[DFT (PBE)] Fe2BaS3 (Cmcm), (110) surface plane, film thickness 20.3 Å (remark: doubtful): mean distance to the nearest neighbour = 2.343 Å, distance between the film's outermost nuclei = 19.08 Å, shortest distance between two atoms = 2.154 Å
[PBE+D3(BJ)] NbSe2Br2 (P-1), 2D slab, 2L (remark: doubtful): hole mass (harmonic mean over directions) = 3.547 m_e
[DFT-LDA] Ga2Al3As5 (Cm), (11-20) surface, 4.0 Å film: electron affinity = 3.7 eV
[MS2] B6P (R-3m), neutral P vacancy, 28-atom cell: net spin moment of the cell = 1 μB, largest spin moment on one atom = 0.310 μB